DFT results

A surface Hf atom (bonded to 6 O, and to O of the adsorbate; 1.1 Å below the adsorbate-free surface's top heavy atom) beside intact adsorbed H2O2 on monoclinic HfO₂(001) hydroxylated to 7.6 bridged OH groups/nm² (coverage 0.95 per nm²) was studied in PBEsol ΔSCF on r²SCAN+rVV10 geometries (remark: its lab check passed, but had no case like this; its calibration, in a metal, may not carry over; less sure for a transition metal in a compound), where its binding energy Eb of the hafnium 4f7/2 level with respect to the vacuum level of the surface without adsorbates (calibrated to one measured line) equals 21.01 eV.